Within LAK on r2SCAN geometries, a Zn atom (bonded to 4 O; 2.54 Å from the defect) at interstitial H (charge -1; as a hydroxyl; nearest metals In at 2.3 Å, Zn at 2.5 Å, In at 2.6 Å, Zn at 2.8 Å and In at 2.9 Å) in amorphous In-Ga-Zn oxide (In:Ga:Zn = 4:2:3) (remark: such values missed their lab check; a learned potential made the glass; metals trap two of the electrons, and in HSE06 such forms are almost never as stable as charge +1; includes a lasting rearrangement of the glass) is found to have a ⁶⁷Zn quadrupolar coupling constant C_Q of 14.1 MHz.

A Zn atom (bonded to 4 O; 2.61 Å from the defect) at interstitial H (charge -1; as a hydroxyl; nearest metals Zn at 2.6 Å, Zn at 2.6 Å, In at 2.7 Å, Ga at 2.8 Å and Ga at 3.1 Å) in amorphous InGaZnO4 with a low mass density of 4.75 g cm⁻³ was studied in LAK on r2SCAN geometries (remark: such values missed their lab check; a learned potential made the glass; metals trap two of the electrons, and in HSE06 such forms are almost never as stable as charge +1), where its ⁶⁷Zn quadrupolar coupling constant C_Q equals 30.1 MHz.

A Zn atom (bonded to 4 O; 3.86 Å from the defect) at interstitial H (charge +1; as a hydroxyl; nearest metals Ga at 2.5 Å, Zn at 2.5 Å, Zn at 2.5 Å, Zn at 2.6 Å and Zn at 2.9 Å) in amorphous phase of In-Ga-Zn-O with 1:1:4 cation stoichiometry was studied in LAK on r2SCAN geometries (remark: such values missed their lab check; a learned potential made the glass), where its ⁶⁷Zn quadrupolar coupling constant C_Q equals 16.7 MHz.

Within LAK on r2SCAN geometries, a Zn atom (neighbours O at 1.94, 1.95, 1.97 and 2.00 Å; nearest metal Zn at 2.85 Å; 3.74 Å from the defect) at interstitial H (charge +1; as a hydroxyl; nearest metals Zn at 2.5 Å, Zn at 2.6 Å, In at 2.7 Å, In at 3.0 Å and Zn at 3.3 Å) in amorphous phase of In-Ga-Zn-O with 5:1:6 cation stoichiometry (remark: such values missed their lab check; a learned potential made the glass) is found to have a ⁶⁷Zn quadrupolar coupling constant C_Q of 17.0 MHz and a quadrupolar asymmetry parameter ηQ of 0.37.

Within LAK on r2SCAN geometries, a Zn atom (bonded to 4 O; 3.42 Å from the defect) at interstitial H (charge -1; as a hydroxyl; nearest metals Zn at 2.3 Å, Zn at 2.4 Å, Zn at 2.5 Å, Zn at 2.7 Å and Zn at 2.9 Å) in amorphous In-Zn oxide (In:Zn = 1:3) (remark: such values missed their lab check; a learned potential made the glass; it may ionize in a larger cell; metals trap two of the electrons, and in HSE06 such forms are almost never as stable as charge +1; includes a lasting rearrangement of the glass) is found to have a ⁶⁷Zn quadrupolar coupling constant C_Q of 35.8 MHz.

A Zn atom (bonded to 4 O; 3.89 Å from the defect) at an O vacancy holding one H (charge -1; as H on metal; the missing O was bonded to 1 In, 1 Ga and 1 Zn; nearest metals Zn at 1.5 Å, Ga at 1.6 Å, In at 2.4 Å, Ga at 3.1 Å and Zn at 3.3 Å) in amorphous phase of In-Ga-Zn-O with 1:3:2 cation stoichiometry was studied in LAK on r2SCAN geometries (remark: such values missed their lab check; a learned potential made the glass; the structure isn't a minimum in HSE06; metals trap two of the electrons, and in HSE06 such forms are almost never as stable as charge +1), where its ⁶⁷Zn quadrupolar coupling constant C_Q equals 20.5 MHz.

A Zn atom (bonded to 4 O; 3.35 Å from the defect) at an O vacancy (charge +2; the missing O was bonded to 1 In, 1 Ga and 2 Zn; nearest metals Zn at 1.8 Å, In at 2.3 Å, Zn at 2.5 Å, Zn at 3.0 Å and Ga at 3.1 Å) in amorphous phase of In-Ga-Zn-O with 1:1:2 cation stoichiometry was studied in r2SCAN (remark: such values missed their lab check; a learned potential made the glass; includes a lasting rearrangement of the glass), where its ⁶⁷Zn quadrupolar coupling constant C_Q equals 24.5 MHz and its quadrupolar asymmetry parameter ηQ equals 0.44.

A Zn atom (bonded to 4 O; 3.27 Å from the defect) at interstitial H (charge +1; as a hydroxyl; nearest metals Zn at 2.5 Å, Zn at 2.7 Å, In at 2.7 Å, Zn at 2.7 Å and Ga at 2.8 Å) in amorphous In-Ga-Zn oxide (In:Ga:Zn = 1:3:6) was studied in LAK on r2SCAN geometries (remark: such values missed their lab check; a learned potential made the glass; includes a lasting rearrangement of the glass), where its ⁶⁷Zn quadrupolar coupling constant C_Q equals -17.3 MHz.